DFT results

compound & system & theory & remark & result \\
\hline
Ruddlesden-Popper Ca3Sn2O7 & stress-free, space group Cmc21, the ideal Ruddlesden-Popper cell's axes a ≤ b & PBEsol & not checked against measurements & site-averaged Sn polar displacement δ$_{a}$ 0.025 Å; average b-axis polar displacement of tin atoms 0.025 Å; mean polar displacement Δ_Sn along c 0.000 Å; ionic polarisation (point-charge model, formal valences) 12.4 μC/cm² \\
amorphous InGaZnO_x (In/Ga/Zn molar ratio 1/2/1) & O atom (bonded to 2 Ga and 1 Zn; 3.51 Å from the defect) at interstitial H (charge -1; as H on metal; nearest metals Ga at 1.6 Å, Zn at 2.1 Å, Ga at 2.7 Å, Ga at 3.1 Å and Ga at 3.2 Å) & r2SCAN & not checked against measurements; a learned potential made the glass; usually not the lowest form at this charge; includes a lasting rearrangement of the glass; without the cell's charged background, about 0.2 eV higher per unit of positive charge; with the core hole its sign may differ & O 1s BE shift (initial state only) vs. mean O BE of the defect-free film 0.29 eV; O 1s binding energy shift without final-state effects, relative to the same atom in the absence of the defect 0.19 eV \\
polar orthorhombic HfO$_{2}$ (space group 29) with a cation-site Ce fraction of 6.25% & ε$_{biax}$ = +1%, (001) film, one Hf$_{30}$Ce$_{2}$O$_{64}$ SQS, monodomain, axes: 1 long, 3 along P (P = 0 in fluorite) & PBEsol & not checked against measurements & C$_{44}$ 86 GPa; C$_{55}$ 79 GPa; C$_{66}$ 115 GPa \\
gas-phase dissociative electron attachment e⁻ + ZrCpBr → ZrCp + Br⁻ & - & r2SCAN-D4//ωB97X-D3(BJ) & not checked against measurements; a ground state's spin is unsure & 0 K thermochemical limit for the reaction 1.61 eV \\
non-crystalline In-Zn oxide of metal composition In:Zn = 1:2 & O atom (neighbours Zn at 2.07 Å (which has 4 O), In at 2.09 Å (4 O), In at 2.13 Å (5 O), In at 2.64 Å (5 O); 2.39 Å from the defect) at an O vacancy (charge +1; the missing O was bonded to 2 In and 1 Zn; nearest metals Zn at 1.7 Å, In at 1.8 Å, In at 2.3 Å, In at 3.3 Å and Zn at 3.6 Å) & LAK on r2SCAN geometries & not checked against measurements; a learned potential made the glass; this form is never the stable one in HSE06 & ¹⁷O isotropic hyperfine coupling constant -42.3 MHz; ¹⁷O hyperfine tensor eigenvalue closest to zero -32.9 MHz; intermediate-magnitude principal value of the ¹⁷O hyperfine tensor -33.4 MHz; largest-magnitude principal component of the oxygen-17 hyperfine interaction -60.5 MHz \\
Co(iPr-dad)2 adsorbed on Co/Si-terminated CoSi(100) & iPr-dad: 1,4-diisopropyl-1,4-diazabutadiene & r2SCAN+rVV10//rev-vdW-DF2 & the same calculation in rev-vdW-DF2 missed its lab check on binding energies; the energy of spin polarization is rev-vdW-DF2's; an adsorbed state has a lower form, perhaps behind a barrier; the slab's lower magnetic state isn't used & Gibbs adsorption energy within the harmonic approximation at 200 °C and 10 Pa -0.29 eV; Gibbs adsorption energy within the harmonic approximation at 300 °C and 10 Pa 0.09 eV; Gibbs adsorption energy within the harmonic approximation at 400 °C and 10 Pa 0.47 eV \\
free pair of neutral beryllium and arsenic atoms & lowest electronic state found, head-on collision, vs. center-of-mass energy & scalar-relativistic r2SCAN & not checked against measurements & closest-approach distance at 1000 eV 0.3123 Å; closest-approach distance at 3000 eV 0.1879 Å \\
polar orthorhombic (Pca21) ZrO2 with Mg on 3.12% of the cation sites and W on 3.12% of the cation sites & stress-free, one quasi-random Zr30MgWO64 cell, single domain, axis 1 the long one and 3 along the polarization as counted from fluorite & r2SCAN & not checked against measurements & piezoelectric charge coefficient (d33) -2.2 pm/V; piezoelectric charge coefficient (d31) -7.0 pm/V; piezoelectric charge coefficient (d32) -2.8 pm/V; piezoelectric charge coefficient (d15) -5.3 pm/V; piezoelectric charge coefficient (d24) 8.5 pm/V; d33,f (clamped film, along c) -4.68 pm/V \\